Simulation summary

With LAK on r2SCAN geometries, we obtain for a Zn atom (bonded to 4 O; 2.65 Å from the defect) at interstitial H (charge -1; as a hydroxyl; nearest metals Zn at 2.5 Å, In at 2.5 Å, In at 2.6 Å, Zn at 2.6 Å and In at 3.6 Å) in amorphous InGaZnO4 of low density (5.24 g/cm³) (remark: such values missed their lab check; a learned potential made the glass; metals trap two of the electrons, and in HSE06 such forms are almost never as stable as charge +1; includes a lasting rearrangement of the glass) a C_Q (e²qQ/h) of ⁶⁷Zn of 25.8 MHz.

Calculations on a surface Si atom (bonded to 4 Ni and Si, and to N of the adsorbate; level with the adsorbate-free surface's top heavy atom; one of 2 alike) beside intact adsorbed benzotriazole on clean (010)-oriented NiSi surface (Pnma convention, b shorter than a and c) (coverage 0.89 per nm²) with RPBE ΔSCF on r2SCAN+rVV10 geometries (remark: its lab check passed, but had no case like this; the thin slab distorts; the surface is metastable, as it has a lower form) yield a BE(Si 2p3/2) relative to the Fermi edge with single-line experimental calibration of 99.70 eV and a ΔBE(Si 2p3/2) vs. the substrate peak of 0.02 eV.

With PBEsol ΔSCF on r2SCAN+rVV10 geometries, we obtain for an O atom (bonded to H and C; donating an H bond to F) of intact adsorbed acetic acid on fluorinated monoclinic HfO2(-111), with 18.3 F per nm² (coverage 0.76 per nm²) (remark: not checked against measurements; the surface is metastable, as it has a lower form; a bond of the surface opens) an O 1s BE shift (ref. O bound to H and C in AcOH gas) of 0.41 eV.

Calculations on near-interfacial H_i defect in an a-Al₂O₃/a-In₃GaZn₂O₈ stack (0.5 Å into the amorphous Al2O3 from interface 2, bonded to 1 O at charge +1, bonded to 1 In + 1 Zn at charge -1, Fermi level at the VBM of amorphous In3GaZn2O8, against H2 molecules) with HSE06 hybrid DFT (remark: one site in one model; not checked against measurements) yield a formation energy of the defect with charge q = 0 of 2.76 eV and a formation energy of the defect with charge q = -1 of 3.89 eV.

With ωB97X-D3(BJ), we obtain for gaseous RuH2Cl4 (remark: a structure keeps a stray imaginary mode; spin-contaminated; a species has a lower, rearranged form) a net dipole moment of 1.70 D.

With HSE06 on r2SCAN geometries, we obtain for an In atom (bonded to 6 O; 2.70 Å from the defect) at interstitial H (charge -1; as a hydroxyl; nearest metals In at 2.3 Å, Zn at 2.4 Å, In at 2.6 Å, In at 2.7 Å and In at 3.4 Å) in amorphous In-Ga-Zn-O (In:Ga:Zn = 4:1:1) (remark: such values missed their lab check, which had only other elements; a learned potential made the glass; it may ionize in a larger cell; metals trap two of the electrons, and in HSE06 such forms are almost never as stable as charge +1; includes a lasting rearrangement of the glass) a ¹¹⁵In quadrupolar coupling constant C_Q of 152 MHz.

With LAK on r2SCAN geometries, we obtain for a Zn atom (bonded to 4 O; to 5 O without the defect; 3.89 Å from the defect) at an O vacancy holding two H (charge +2; as one H on metal and a hydroxyl; the missing O was bonded to 2 In and 1 Zn; nearest metals In at 2.0 Å, In at 2.1 Å, Zn at 2.3 Å, In at 3.2 Å and Zn at 3.3 Å) in amorphous In-Ga-Zn-O (In:Ga:Zn = 5:1:3) (remark: such values missed their lab check; a learned potential made the glass; the sign means little, as η is near 1) a C_Q (e²qQ/h) of ⁶⁷Zn of 20.5 MHz.

Calculations on the reaction InMe3 → InC2H6* + CH3* (InMe3 = trimethylindium) on amorphous Al2O3 with 7.2 OH per nm² (1.11 nm² cell, gas at 10 Pa) with transition-state theory on r2SCAN+rVV10 (remark: this method missed its lab check on sticking probabilities; includes a surface proton's move; one patch of a glass that a learned potential made; the slab has a lower form) yield a lg(A/s⁻¹) for the forward reaction of the adsorbed reactant, T = 250 °C of 12.0 and a log10 of the surface reaction rate constant relative to the adsorbed state, k in s⁻¹, T = 250 °C of 8.7.

With transition-state theory on optB88-vdW//r2SCAN+rVV10, we obtain for HfCl4 adsorbed on a full inhibitor layer of methanethiol (bound by MeSH → CH3S* + ½ H2; 8.1 per nm²) on bare W(110) (1.48 nm² cell) (remark: not checked against measurements; with estimated vibrations) a log10(k_des/s⁻¹) for molecular desorption at 150 °C of 11.1, a log10(k_des/s⁻¹) for molecular desorption at 250 °C of 12.2 and a log10(k_des/s⁻¹) for molecular desorption at 350 °C of 12.8.

Calculations on an O atom (bonded to 1 In and 2 Ga; 2.70 Å from the defect) at an O vacancy (charge +2; the missing O was bonded to 1 In and 2 Ga; nearest metals Ga at 2.3 Å, Ga at 2.4 Å, In at 2.4 Å, Ga at 3.1 Å and Ga at 3.1 Å) in amorphous In-Ga-O with In:Ga = 2:1 with HSE06 on r2SCAN geometries (remark: such values missed their lab check; a learned potential made the glass; the structure isn't a minimum in HSE06; includes a lasting rearrangement of the glass) yield a C_Q (e²qQ/h) of ¹⁷O of 4.79 MHz.

Calculations on the aqueous cleavage of the Si-O bond of Si(CH2SiH3)(OH)2-OSiH3 (a cluster model of a low-k film or a silane's monolayer) by OH⁻ (3 further explicit waters, etchant at 1 mol/L, associative path) with ωB97M-V/C-PCM//B3LYP-D4 (remark: this method missed its lab check; the change with temperature is unreliable) yield a decadic logarithm of the Eyring–Polanyi rate per bond in s⁻¹ at 80 °C with etchant at 1 mol dm⁻³ of 4.1.

Calculations on the etch step (*C)3Si(OH) + HCl(g) → (*C)2SiCl(OH) + *CH (HCl breaking the Si-C back bond) on SiC (4H polytype, (0001) surface, one OH on every top Si) (0.98 nm² cell) with transition-state theory on r2SCAN+rVV10 (remark: this method missed its lab check on barriers; on the hexagonally stacked one of this polytype's two terraces) yield a decadic logarithm of the barrier-crossing frequency per vacant site in s⁻¹ from the gas at 1 Torr and 25 °C of -56.6, a decadic logarithm of the barrier-crossing frequency per vacant site in s⁻¹ from the gas at 1 Torr and 250 °C of -31.5, a decadic logarithm of the barrier-crossing frequency per vacant site in s⁻¹ from the gas at 1 Torr and 600 °C of -18.0, a log10 k (k in s⁻¹, reaction from the adsorbed state, 25 °C) of -52.0, a log10 k (k in s⁻¹, reaction from the adsorbed state, 250 °C) of -24.7 and a log10 k (k in s⁻¹, reaction from the adsorbed state, 600 °C) of -10.2.

With RPBE//rev-vdW-DF2, we obtain for hydrogen transfer to the surface (SiH₃Cl* → SiH₂Cl* + H*) on Si-terminated CoSi₂(111) with an initial Si adatom density of 16.1 nm⁻² (1.12 nm² cell) (remark: DFT didn't follow the whole path) a reverse activation energy relative to the separately adsorbed products of 1.42 eV and a transition-state energy relative to the gas-phase reactant of 0.85 eV.

With scalar-relativistic CCSD(T), we obtain for the chromium–tantalum neutral-atom pair in isolation (lowest electronic state found, relative to the separate atoms) (remark: not checked against measurements; lacks spin-orbit coupling, which matters here) an interaction energy at a separation of 1 Å of 118.7 eV, an interaction energy at a separation of 1.1 Å of 68.52 eV, an interaction energy at a separation of 1.2 Å of 38.61 eV and an interaction energy at a separation of 1.3 Å of 20.65 eV.

Calculations on CHCHC* dissociation into CHC* and CH* on Mo(321) with harmonic transition-state theory on r2SCAN+rVV10//rev-vdW-DF2 (remark: the same calculation in rev-vdW-DF2 missed its lab check on barriers) yield a log10 of the forward rate coefficient in s⁻¹ at 200 °C of 3.9, a log10 of the forward rate coefficient in s⁻¹ at 300 °C of 5.5, a log10 of the forward rate coefficient in s⁻¹ at 400 °C of 6.7 and a log10 of the reverse reaction rate per site in s⁻¹ at unit coverages and 300 °C of 0.6.

Calculations on the dissociative attachment process e + GeHF₃ → F + GeHF₂⁻ in the gas phase with CCSD(T)//ωB97X-D3(BJ) (remark: not checked against measurements) yield a thermodynamic threshold (T = 0 K) of 2.96 eV.

With r2SCAN+rVV10, we obtain for the AbBcA BaCcB structure of bilayer α-In₂Se₃ with octahedral sides in and tetrahedral sides out (under a vertical pressure of 1 GPa, sites lettered from the bottom, anions in capitals) (remark: not checked against measurements; a layer's own planes slip at some shifts, so it may keep its form only by symmetry) a vertical distance between the nearest atomic planes of adjacent layers of 2.898 Å, a change in electrostatic potential from the bottom vacuum to the top vacuum of 26.6 mV, a rigid-layer shear mode frequency of 15.2 cm⁻¹, a rigid-layer compressional mode frequency of 26.7 cm⁻¹, a ΔV (electrostatic potential averaged over atomic sites, top layer − bottom layer) of 26.0 mV and an electron transfer from the bottom layer to the top layer of -1.03 ×10¹² cm⁻².

Calculations on F⁻-mediated splitting of Si(GeH₃)₂F-GeH₃ (SiGe model cluster) at its Si–Ge bond under aqueous conditions (3 further explicit waters, etchant at 1 mol/L, associative path) with PBE0-D3(BJ)/SMD//B3LYP-D4 (remark: this method missed its lab check; ωB97M-V's barriers for Ge and SiGe are far above those from measured etch rates) yield an effective activation Gibbs energy at 25 °C (maximum rise above the lowest preceding minimum, reactants included) of 62.7 kJ/mol and a decadic logarithm of the Eyring–Polanyi rate per bond in s⁻¹ at 25 °C with etchant at 1 mol dm⁻³ of 1.8.

With LAK ΔSCF on r2SCAN geometries, we obtain for an In atom (with a share of the trapped electrons; neighbours O at 2.20, 2.20, 2.22 and 2.40 Å; nearest metal Ga at 2.91 Å; 1.76 Å from the defect) at an O vacancy (charge 0; the missing O was bonded to 1 In and 3 Ga; nearest metals In at 1.8 Å, Ga at 1.9 Å, Ga at 2.3 Å, Ga at 2.3 Å and Ga at 3.2 Å) in amorphous In-Ga oxide (In:Ga = 1:2) (remark: not checked against measurements; a learned potential made the glass) a core-electron binding energy shift ΔCEBE of In 3d from the In mean in the defect-free film of -0.19 eV.

With B2GP-PLYP-D3(BJ)//ωB97X-D3(BJ), we obtain for the gas-phase dissociative ionization e⁻ + SiEtCl → SiEt⁺ + Cl + 2 e⁻ (remark: not checked against measurements) a thermodynamic threshold (T = 0 K) of 11.26 eV.

Calculations on the gas-phase reaction PtBr3 → PtBr2 + Br with PBE0-D3(BJ) yield a R(Pt-Br_LG) in the reactant, LG = leaving group of 2.322 Å, a Σ(Wiberg-Mayer bond orders) to the leaving ligand of 0.75, a relaxed bond stiffness (inverse compliance) of the bond being cleaved of 244 N/m, a QTAIM charge of the leaving ligand in the reactant of -0.21 e and an electronic dissociation energy to frozen fragments of 272 kJ/mol.

Calculations on the reaction O-SiH2I* + H → O-SiH2* + HI (ligand's removal by a hydrogen atom; following O-H* + SiH2I2 → O-SiH2I* + HI; the grafted Si is bonded to one O of the surface) on hydroxylated α-cristobalite SiO₂(101) (single silanols, 4.9 OH/nm²) (1.63 nm² cell) with HSE06-D3(BJ)//r2SCAN+rVV10 with a ωB97M-V cluster correction (remark: not checked against measurements; no saddle was found) yield an activation energy Ea measured from the adsorbed state of 0.36 eV and an effective activation barrier E_eff (maximum height of any state above any preceding state, desorption included) of 0.48 eV.

With r2SCAN+rVV10, we obtain for regular Zn-O bond near the a-HfO₂/a-In₃GaZn₂O₈ interface (0.9 Å into the amorphous HfO2 from interface 1, total charge 0, reaction: among the atoms of Zn-O + HF, a step that breaks O-H and Hf-O and forms Zn-O, O-Hf and O-H) (remark: one path at one site in one model; not checked against measurements) an initial-state energy relative to the isolated neutral site and gas-phase HF of -1.19 eV and a relative energy of the final state (zero: separated neutral site and HF gas molecule) of -1.74 eV.

Calculations on a regular Si-Si bond with added 2 F near the interface of Si4O5N2 on Si(001) (1.0 Å into the Si from interface 1) with HISS (remark: one site in one model; not checked against measurements) yield an EB (positive = exothermic binding) from 2 atomic F, same charge 0 on both sides of the reaction of 9.38 eV, a binding energy (positive if bound) relative to 2 free F atoms (Fermi level at the VBM of Si) of 9.38 eV, a binding energy (positive if bound) relative to 2 free F atoms (Fermi level at mid-gap of Si) of 9.38 eV and a binding energy (positive if bound) relative to 2 free F atoms (Fermi level at the CBM of Si) of 9.38 eV.

With r2SCAN ΔSCF on r2SCAN+rVV10 geometries, we obtain for an N atom (bonded to 3 C; one of 2 alike) of intact adsorbed 1,3-dimethylimidazol-2-ylidene on adsorbate-free Cu (111) facet (coverage 1.14 per nm²) (remark: not checked against measurements; the hole is probably overscreened in this small cell) a core-level N 1s binding-energy shift (relative to N bonded to 3 C in gaseous IMe, after adding the adsorbate-free surface's work function) of 0.05 eV and a final-state (screening) part of the N 1s shift (relative to N bonded to 3 C in gaseous IMe, after adding the adsorbate-free surface's work function) of -2.31 eV.

Calculations on the reaction MoCl5* → MoCl4* + Cl* on Si-terminated Mo3Si(110) precovered with 5.2 I per nm² (1.35 nm² cell) with harmonic transition-state theory on rev-vdW-DF2 (remark: this method missed its lab check on clean surfaces' barriers; an adsorbed state may be short-lived; may be too fast, as any rise to the separated fragments isn't counted) yield a log10 of the forward rate coefficient in s⁻¹ at 200 °C of 8.3, a log10 of the forward rate coefficient in s⁻¹ at 300 °C of 9.1 and a log10 of the forward rate coefficient in s⁻¹ at 400 °C of 9.7.

With r2SCAN+rVV10//rev-vdW-DF2, we obtain for the CH₃O(ads) layer on C49-TiSi₂(021) (Si-term., a < c < b) (1.36 nm² cell) (remark: not checked against measurements; the surface itself rearranges; at best metastable in rev-vdW-DF2) an integral formation energy per adsorbate at 11.8 nm⁻² coverage, vs. CH₄(g), H₂O(g) and H₂(g) of 0.41 eV.

With ωB97M-V/SMD//B3LYP-D4 with no outer waters, we obtain for the aqueous conversion of [Cu(C4H5O6)(H2O)5]⁺ (octahedral, doublet, ligand bound by 1 carboxyl O, protonated at alcohol O ×2 and carboxyl O) to [Cu(C4H5O6)(H2O)3]⁺ (octahedral, doublet, ligand bound by 2 alcohol OH and 1 carboxyl O, protonated at carboxyl O and coordinated alcohol O ×2) (balanced by liquid water; ligand, in any protonation state: L-tartrate) (remark: not checked against measurements) a change in standard Gibbs free energy at 25 °C of 5.8 kJ/mol.

With detailed balance with unit sticking on optB88-vdW//rev-vdW-DF2, we obtain for CH₃I/Al₃Sc(111) with mixed Al/Sc termination (remark: the same calculation in rev-vdW-DF2 missed its lab check on binding energies) a log10 of the thermal desorption rate constant k_des in s⁻¹ at 200 °C of 7.0, a log10 of the thermal desorption rate constant k_des in s⁻¹ at 300 °C of 8.3 and a log10 of the thermal desorption rate constant k_des in s⁻¹ at 400 °C of 9.2.

With ωB97M-V/SMD//B3LYP-D4, we obtain for the second transition state in the aqueous cleavage of the Si-F bond of Si(OH)3-F by NH3 (3 further explicit waters, etchant at 1 mol/L, associative path; at this point: Si-F breaks) a Wiberg bond index of the Si–F bond to the leaving group of 0.15, an IAO charge on the central Si atom of 1.90 e and a net atomic charge of the leaving F from IAO population analysis of -0.65 e.

With r2SCAN meta-GGA, we obtain for nitrogen vacancy (V_N) in the vicinity of the Al₂O₃/GaN(0001) interface (1.5 Å into the GaN from interface 1, the Ga face, (0001), of GaN against Al2O3, at a site bonded to 4 Ga, Fermi level at the VBM of GaN, against N2 molecules) (remark: one site in one model; the defect moves or rebonds away from this site; includes a wider rearrangement of the stack; not checked against measurements) a formation energy of the defect with charge q = +2 of 0.49 eV and a formation energy of the defect with charge q = +1 of 0.88 eV.

With rev-vdW-DF2, we obtain for the reaction NH* → H* + N* on Si-terminated ZrSi2(021) (axes c < a < b) (remark: not checked against measurements) a reaction energy for separately adsorbed reactants and products of 0.07 eV.